| compound | case | functional | remark | result |
|---|---|---|---|---|
| SiO2 on (001) silicon | Si dangling bond (backed by three Si, a centre of the Pb family) near the interface, 1.0 Å deep in Si, measured from interface 1 | HSE06 hybrid DFT | one site in one model; one charge is only metastable; this method failed its lab check | vertical level above valence band of Si (charge +1 to 0) -0.07 eV; relaxation energy after the vertical transition (charge +1 to 0) 0.24 eV; mass-weighted displacement ΔQ between the charge states (+1/0) 2.2 amu^½ Å |
| Si dangling bond with two Si and one O back bonds near the Si(001)/HfSiO4 interface | at a depth of 0.7 Å in Si, measured from interface 1 between its upper (001) face and HfSiO4 | HSE06 hybrid DFT | one site in one model; this method failed its lab check | vertical level above valence band of Si (charge +1 to 0) 0.89 eV; relaxation energy after the vertical transition (charge +1 to 0) 0.52 eV; vertical level above valence band of Si (charge 0 to +1) -0.12 eV; relaxation energy after the vertical transition (charge 0 to +1) 0.48 eV; mass-weighted displacement ΔQ between the charge states (+1/0) 4.3 amu^½ Å |